Computed values

Formula; Symmetry; Method; Volume [A^3/atom]
IrCo4Al5; Cmmm; PET-OMat-S (machine-learned potential); 12